Task: estimate the HSE06 result for a near-interfacial O vacancy in the am-Al2O3/ZnO(11-20) heterostructure (5.5 Å into the ZnO from interface 1, at a site bonded to 4 Zn) (remark: one site in one model; a metastable level; this method missed its lab check; includes rebonding).
Answer: vertical charge transition level above the ZnO VBM (charge +1 → 0) 2.54 eV, E_relax after vertical transition (+1 → 0) 1.17 eV, vertical charge transition level above the ZnO VBM (charge 0 → +1) 0.25 eV, E_relax after vertical transition (0 → +1) 1.12 eV and offset ΔQ of the potential energy minima in the configuration coordinate diagram, +1/0 5.7 amu^½ Å

Task: estimate the PBEsol on HSE06 geometries result for a pair made of Mg at the Hf position and W at the Hf position in HfZrO4 (space group Pc, #7) (polar orthorhombic phase, Hf and Zr in alternate (001) planes, charge -1, spin 1/2, about C1 symmetry, nucleus: O with 2 Zr at 2.13 to 2.22 Å, 1 W at 2.15 Å and 1 Mg at 2.16 Å, 2.15 Å from the atom with the most spin) (remark: the sign means little, as η is near 1).
Answer: ¹⁷O nuclear quadrupole coupling e²Qq/h -1.58 MHz

Q: What does r2SCAN+rVV10 give for a C atom (in C5CrO5; bonded to O and Cr; C-O 1.15 Å, C-Cr 1.84 Å) of the adsorbed product of the step Cr(CO)6 → Cr(CO)5* + CO on hydroxylated monoclinic HfO2 (-111) facet with 2.3 terminal OH and 2.3 μ-OH groups per nm² (coverage 0.76 per nm²) (remark: the product may have lower forms)?
A: The perpendicular height above the outermost heavy atom of the adsorbate-free substrate is 3.5 Å.

Q: What does HSE06 give for Bi at the Zn position in ZnSe?
A: The no-phonon line energy for hole trapping by the defect in charge state 0 is 2.05 eV, the E_rel (h⁺ capture at q = 0) is 0.57 eV, the average phonon energy for hole capture in charge state 0 is 15 meV, the lower bound to the Huang-Rhys S factor for hole capture at a centre in charge state 0 is 39.3, the classical hole capture barrier (q = 0) is 0.95 eV and the emission peak energy for radiative hole capture in charge state 0 is 1.48 eV.

Task: estimate the r²SCAN result for an O atom (bonded to 3 Ga; 2.72 Å from the defect) at an O vacancy with one H 3.7 Å away (charge -1; as H on metal; the missing O was bonded to 1 In and 2 Ga; the metals nearest to the vacant site are In at 1.5 Å, In at 2.0 Å, In at 2.4 Å, In at 3.3 Å and Ga at 3.3 Å) in amorphous In-Ga oxide (In:Ga = 1:1) (remark: not checked against measurements; a learned potential made the glass; it may ionize in a larger cell; metals trap two of the electrons, and in HSE06 such forms are almost never as stable as charge +1; without the cell's charged background, about 0.2 eV higher per unit of positive charge; with the core hole its sign may differ).
Answer: initial-state chemical shift of the O 1s binding energy from its mean in the defect-free film 0.36 eV and change in the atom's initial-state O 1s binding energy on introducing the defect -0.03 eV

Q: What does harmonic transition-state theory on r2SCAN+rVV10//rev-vdW-DF2 give for the elementary reaction Si2H6* → SiH3SiH2* + H* on the Si-terminated (111) surface of C54-phase TiSi2 at a preadsorbed I coverage of 5.9 nm⁻² (1.36 nm² cell) (remark: the same calculation in rev-vdW-DF2 missed its lab check on clean surfaces' barriers; the surface itself rearranges; the layer rearranges into a higher form than its reference, and a lower one may exist; the layer has a lower arrangement that the search missed)?
A: The log10 of the reverse rate constant in s⁻¹ at 300 °C, per site at unit coverages is 6.8.

Q: What does r2SCAN+rVV10 give for an O atom (in CH2O; bonded to C, and to 2 Al of the surface) of the adsorbed product of the step OMe* → H2C=O* + H* (earlier: OMe is adsorbed alone) on bare Al(111) (coverage 0.91 per nm²) (remark: the product may have lower forms)?
A: The bonded O–C distance is 1.49 Å, the closest O–Al contact distance to the surface is 1.87 Å, the maximum bond length r_max(O–Al_surf) is 1.88 Å and the perpendicular height above the outermost heavy atom of the adsorbate-free substrate is 1.2 Å.

Task: estimate the RPBE//rev-vdW-DF2 result for the reaction NH* → H* + N* on Al/Cu-terminated θ-CuAl2(101).
Answer: Ea from the adsorbed reactant 1.48 eV